ZnSc2GeN4 (space group Pm, No. 6) was studied in PET-MAD-S 1.6 (machine-learned potential), where its cell volume per atom equals 12.9 Å3/atom.
Within DFT-PBEsol, KBaYWO6 (space group F-43m, No. 216) is found to have a cell volume per atom of 14.3 Å3/atom.